| Formula | Space group | Theory | Computed band-gap energy [eV] |
|---|---|---|---|
| PtPd2Ga | P4/mmm, No. 123 | HSE06 | 0.00 |